Calculated properties

formula, space group, method, result
Pa2GeS, "P63/mmc, no. 194", r2SCAN, density ρ 10.16 g cm⁻³; E_compound − E_competing phases 118 meV atom⁻¹; cohesive energy 5.94 eV per atom; electronic density of states at the Fermi level N(EF) 1.28 per eV per atom
Be2Sc2C2S, "P63/mmc, no. 194", diffusion Monte Carlo on cohesion (with LDA's fixed nodes), DMC cohesive energy 5.60 eV per atom
Li4Be3O5, C2, r2SCAN, bulk elastic modulus 126 GPa
tetragonal perovskite barium titanium oxide, -, G0W0 with the Bethe-Salpeter equation (from r2SCAN), lowest zero-momentum exciton energy EX (G0W0/BSE) 3.69 eV; calculated exciton binding energy included in the optical gap 0.32 eV